Calculated properties

1. fluorinated monoclinic HfO2(-111), with 18.3 F per nm², after adding 6.1 HF per nm², one impact of a neutral 50 eV Ar atom, incident along the normal, aimed at a point 0.1 Å from the highest Hf atom, on a line that passes 1.11 Å from F 1.6 Å above the top and 1.72 Å from F 1.2 Å above the top, slab at 0 K: r²SCAN molecular dynamics (remark: the total energy wasn't well conserved; one trajectory, not a mean) kinetic energy of the atoms remaining in or on the target in the last MD frame (352 fs) 10.49 eV, end-of-run PE gain (after 352 fs) 14.48 eV, final energy loss to the surrounding solid through damping after 352 fs 10.26 eV
2. tetragonal NbP (I41md), unsupported 1.09-nm-thick nanosheet with (112) faces, made, asymmetric slab of 10 atomic layers, ordered O adlayer (3.4 atoms/nm²) on the Nb-terminated top surface: RPBE on rescaled r²SCAN geometries (remark: this method missed its lab check on elements' work functions) (Φ_top + Φ_bottom)/2 4.46 eV
3. amorphous indium gallium zinc oxide with an atomic ratio of In:Ga:Zn = 1:2:1, Ga atom (bonded to 5 O; to 4 O without the defect; 2.26 Å from the defect) at interstitial H (charge -1; as a hydroxyl; nearest metals Ga at 2.3 Å, Ga at 2.3 Å, Zn at 2.8 Å, Zn at 3.0 Å and In at 3.0 Å): HSE06 on r²SCAN geometries (remark: such values missed their lab check; a learned potential made the glass; metals trap two of the electrons, and in HSE06 such forms are almost never as stable as charge +1; includes a lasting rearrangement of the glass) C_Q(⁷¹Ga) -13.6 MHz
4. GaN, complex of Mn incorporated on the Ga sublattice and interstitial Be, charge +1, Cs symmetry, local vibrational mode: the 4th highest of 7, mostly of atoms other than the defect's Be, in a phonon gap: DFT-r2SCAN (remark: its lab check passed, but had no case like this) harmonic vibrational frequency 494 1/cm
5. alpha-Al2O3 (R-3c), Y on Al's site next to Zn on Al's site, charge +2, spin 3/2, about C1 symmetry, nucleus: Zn with 4 O at 1.88 to 2.05 Å, part of the defect, 2.49 Å from the atom with the most spin: DD-PBE0 on HSE06 geometries (remark: the ground state is unsure) eQV_zz/h (⁶⁷Zn) 35.0 MHz, N↑ − N↓ in the atom's Voronoi cell 0.014 electrons
6. hexagonal WC (P-6m2), WC prototype, fully relaxed shear in the (11-20)[0001] slip system: DFT-r2SCAN W-C bond length (most elongated bond of this type) under a shear strain of 0% 2.199 Å, W-C bond length (most elongated bond of this type) under a shear strain of 1.4% 2.213 Å, W-C bond length (most elongated bond of this type) under a shear strain of 3.5% 2.234 Å, W-C bond length (most elongated bond of this type) under a shear strain of 7% 2.273 Å, W-C bond length (most elongated bond of this type) under a shear strain of 10.5% 2.315 Å, W-C bond length (most elongated bond of this type) under a shear strain of 14% 2.361 Å
7. gas-phase reaction MoO2(NH2)Cl + NH3 → MoO2(NH2)2 + HCl: CCSD(T)//ωB97X-D3(BJ) (remark: the same calculation in ωB97M-V missed its lab check on activation energies; the saddle lies below the separated products; its basis overbinds saddles with such heavy atoms, so the barrier is probably too low) activation enthalpy at 298 K relative to the separated reactants on the singlet surface 57.5 kJ mol⁻¹
8. a-In2O3, O atom (bonded to 4 In; 3.26 Å from the defect) at an O vacancy (charge 0; the missing O was bonded to 4 In; nearest metals In at 2.0 Å, In at 2.2 Å, In at 2.5 Å, In at 2.5 Å and In at 3.4 Å): DFT-r2SCAN (remark: not checked against measurements; a learned potential made the glass; it may ionize in a larger cell; with the core hole its sign may differ) initial-state O 1s binding energy relative to the average for oxygen in the defect-free film 0.02 eV, initial-state ΔBE(O 1s) vs. the same atom without the defect 0.08 eV
9. rearranged m-ZrO2(001) slab with HBr adsorbed on the bare surface at an areal density of 11.2 nm⁻², lateral cell area of 1.07 nm²: r²SCAN+rVV10 (remark: a rebuilt layer, which a real surface needn't reach) valence band maximum of the slab's upper half relative to vacuum -7.64 eV, lowest empty level of the top half of the slab, measured from vacuum -4.46 eV
10. gas-to-solid reaction forming one CoSi2(s) from CoH(PF3)4(g) and 2/3 Si3H8(g), with 4 PF3(g) and 19/6 H2(g) as by-products: r²SCAN+rVV10//rev-vdW-DF2 (remark: this method missed its lab check, putting depositions too far uphill) electronic energy of reaction 1.10 eV, Gibbs reaction energy at 200 °C, all gases at 1 bar each -2.77 eV, Gibbs reaction energy at 300 °C, all gases at 1 bar each -3.49 eV, Gibbs reaction energy at 400 °C, all gases at 1 bar each -4.21 eV
11. α-cristobalite SiO2(101) with 4.9 single silanols per nm², band of the B-O stretch of O bonded to B and Si (one mode per cell) at the reacting site after the step O-SiMe3* + BCl3 → O-BCl2* + SiMe3Cl (earlier: SiMe3(NMe2) binds at O-H and loses NMe2 as HNMe2), 1.6 nm² cell: DFT-PBEsol (remark: the product may have lower forms) average length of the bonds undergoing the stretching vibration 1.325 Å
12. bilayer of ZrSSe (S-Zr-Se from the bottom) on ZrS2 in AbC BaC stacking, stacking written from the bottom layer up, anion sites capitalized, lattice mismatch fully accommodated by strain: optB86b-vdW (remark: not checked against measurements) valence band edge E_v relative to the vacuum above the top surface -5.906 eV, vacuum-aligned CBM (top-side vacuum reference) -5.461 eV
13. RuSi (Pm-3m), Ca migration by the vacancy mechanism, on Si's site, paired with a vacancy of Si: RPBE on r²SCAN geometries (remark: not checked against measurements; may not be converged with the cell's size) solute–vacancy binding enthalpy at 0 K (positive when the pair is bound) -0.13 eV
14. Al2Ga-coordinated Se replacing an N dangling-bond atom near the SiO2/Al0.25Ga0.75N interface on the polar faces of Al0.25Ga0.75N, depth 1.0 Å in the Al0.25Ga0.75N, N-polar (000-1) face against SiO2, interface 2: TASK (remark: one site in one model; one charge is only metastable; the same calculation in HSE06 missed its lab check) defect transition level (+1/0) above E_V of Al0.25Ga0.75N -0.08 eV
15. Ge (Fd-3m) with Mg on 1.56% of the Ge sites (6.8×10²⁰ cm⁻³), periodic array of neutral dopants, at the undoped r2SCAN lattice, no spin-orbit coupling, conduction band edge taken at L: HSE06 on r²SCAN geometries (remark: this method missed its lab check; the band edge that is followed isn't the host's outermost in this method) computed band gap change of the undoped host at the same hole concentration in a jellium background -0.029 eV
16. SiBr2CH3_ads → SiBrCH3_ads + Br_ads on silicon-terminated Mo5Si3(110): RPBE//rev-vdW-DF2 (remark: the saddle is mainly another motion than the bond's breaking) E_TS − E_IS, with the adsorbed reactant as initial state 0.11 eV
17. Pca2₁ HfO2 with 6.25% Ca on cation sites, compensated by vacancies on 3.12% of O sites, ε = +2% (biaxial), (111) film, Hf30Ca2O62 SQS supercell, uniform P reversal, oxygen moving across the cation planes via a Pbcm structure: DFT (LDA) (remark: not checked against measurements) energy barrier for polarization reversal 159.4 meV per formula unit, total energy change on polarization reversal with the dopant configuration frozen -1.1 meV per formula unit, c-axis spontaneous polarization, half the polarization change on switching 67.3 μC cm⁻²
18. InP (F-43m) with Hg on 6.25% of the In sites (1.2×10²¹ cm⁻³), periodic array of neutral dopants, at the undoped r2SCAN+rVV10 lattice, no spin-orbit coupling: HSE06 on r²SCAN geometries (remark: this method missed its lab check) Moss–Burstein shift from rigid-band doping of the pure host to the same hole concentration 0.536 eV, optical mass m_opt of the pristine host in the rigid-band approximation (RBA) at equivalent hole doping 0.522 m₀, unscreened intraband plasma energy ħω_p of the dopant-free host with the Fermi level rigidly shifted to the same hole density 1.80 eV
19. amorphous indium gallium zinc oxide with an atomic ratio of In:Ga:Zn = 3:1:1, In atom (bonded to 5 O; 2.50 Å from the defect) at an O vacancy with one H 2.8 Å away (charge -1; as H on metal; the missing O was bonded to 3 In and 1 Ga; the metals nearest to the vacant site are Ga at 1.4 Å, In at 2.0 Å, In at 2.5 Å, In at 3.6 Å and Ga at 3.9 Å): HSE06 on r²SCAN geometries (remark: such values missed their lab check, which had only other elements; a learned potential made the glass; metals trap two of the electrons, and in HSE06 such forms are almost never as stable as charge +1) ¹¹⁵In NMR quadrupolar coupling parameter C_Q -225 MHz
20. decomposition of surface-bound CH3OH to surface-bound CH2OH and H on Rh(111) with 11.9 coadsorbed O atoms per nm², simulation cell of 1.01 nm² in the surface plane: harmonic transition-state theory on RPBE//rev-vdW-DF2 (remark: the barrier may be too high, as the path starts above the reactants' lowest state; any barrier to entering the layer is left out) log₁₀ of the reaction probability per gas-surface collision at 300 °C, without blocking by the layer -12.9
21. cubic Sc2O3 (Ia-3), interstitial Cu (Cu_{i}) diffusion, path: the lowest for long-range travel, charge +2: DFT-r2SCAN (remark: not checked against measurements) migration energy 0.74 eV
22. initially bare ZrN(100), after replacing 1.2 N per nm² by 3 F each, reaction N(surface) + 3/2 F2(g) → 3 F(surface) + 1/2 N2(g), 0.84 nm² cell: r²SCAN+rVV10 (remark: not checked against measurements) mean reaction energy between zero coverage and this coverage -12.11 eV
23. Al2MgO4 spinel (Fd-3m), Li incorporated on the Al sublattice, at the chemical-potential limit giving the lowest formation energy, Δμ(Li) = -2.9 eV, Δμ(Al) = -6.77 eV (elemental references): r²SCAN with HSE06 band edges (remark: not checked against measurements) defect formation energy of the -2 charge state for E_F at the valence band edge 7.88 eV, defect formation energy at mid-gap 0.70 eV
24. α-quartz GeO2 (P3121), F on O's site next to interstitial H, charge 0, C1 symmetry, local vibrational mode: the 2nd highest of 3, mainly a stretch of Ge-F, in a phonon gap: HSE06 at r²SCAN's lattice (remark: its lab check passed, but had no case like this) harmonic vibrational frequency 688 1/cm
25. cubic diamond (C), substitutional Fe, lowest-energy structure taken separately for each charge: DFT-r2SCAN isotropic elastic dipole in charge state 0 (positive for lattice expansion) 22.4 eV
26. reaction Ti(CH3CH(CH3)O)4* + H* → Ti(CH3CH(CH3)O)3* + CH3CH(CH3)OH* on Si-terminated C54-TiSi2(111) precovered with 13.2 H per nm², simulation cell of 1.82 nm² in the surface plane: r²SCAN+rVV10//rev-vdW-DF2 (remark: the same calculation in rev-vdW-DF2 missed its lab check on clean surfaces' barriers; the surface itself rearranges; the layer rearranges into a lower form than its reference; the layer has a lower arrangement that the search missed; the layer rearranges into a higher form than its reference, and a lower one may exist; the search may have missed a lower arrangement of the layer; may include a further rebuilding of the surface; the barrier may be too low, as DFT didn't follow the whole path) activation energy relative to the separately adsorbed reactants 1.82 eV
27. an extra Ti atom in amorphous Si2N2O, charge +1, Fermi level at mid-gap, mean over cells' lowest sites: PBEsol on r²SCAN geometries (remark: not checked against measurements; a learned potential made the glass; the guest binds to a flaw of the glass in some cells; the glass settled further in some cells) solution energy with respect to elemental bulk Ti -0.36 eV, solution energy relative to a free titanium atom -6.18 eV
28. amorphous In-Ga-O with In:Ga = 1:2, O atom (bonded to 1 In and 2 Ga; 2.65 Å from the defect) at an O vacancy holding two H (charge 0; as two H on metals; the missing O was bonded to 3 Ga; nearest metals Ga at 1.9 Å, Ga at 2.3 Å, Ga at 2.7 Å, Ga at 3.0 Å and Ga at 3.3 Å): LAK on r²SCAN geometries (remark: such values missed their lab check; a learned potential made the glass; includes a lasting rearrangement of the glass) ¹⁷O quadrupole coupling C_Q (eQV_zz/h) 5.34 MHz
29. H-terminated Ge(100)-(2×1) (one H per dimer atom), etch step (*Ge)GeF3 → *GeF + GeF2(g) (GeF2 leaving; once the site has reacted with 2 HF), periodic slab with a lateral area of 1.28 nm²: HSE06-D3(BJ)//r²SCAN+rVV10 (remark: r2SCAN+rVV10 missed its lab check on desorption; may include the relief of strain in an etched pit) reaction energy E_rxn with the separated products as the final state 1.23 eV
30. reactant complex of the gas-phase protolysis Hf(N(CH3)2)4 + (CH3)2NNH2 → Hf(CH3N(CH3)NH)(N(CH3)2)3 + HN(CH3)2, S = 0: PBE0-D3(BJ)//ωB97X-D3(BJ) (remark: not checked against measurements) ΔH(298 K) relative to separated reactants -49.9 kJ mol⁻¹
31. zircon (ZrSiO4), Zr vacancy, spin magnetic moments of 1 and 0 μB in charge states -3 and -4, respectively: DD-r²SCAN (remark: one charge is never the lowest (negative U)) mass-weighted structural difference ΔQ = (Σ m_i ΔR_i²)^½ between charge states -3 and -4 2.19 amu^½ Å, maximum displacement of any atom between the q = -3 and q = -4 geometries 0.19 Å
32. aqueous oxidation of the Si-H bond of Si(SiH3)F2-H (a cluster model of silicon) by H2O2 with F⁻, 3 additional explicit water molecules, 1 M preassociated etchant, stepwise oxidation: ωB97M-V/SMD//B3LYP-D4 (remark: this method missed its lab check; the change with temperature is unreliable) ΔG‡(80 °C, largest rise from reactants or any earlier minimum, incl. off-path) 84.9 kJ mol⁻¹, log10 of the Eyring rate constant per bond (s⁻¹) at 80 °C and 1 M preassociated etchant 0.3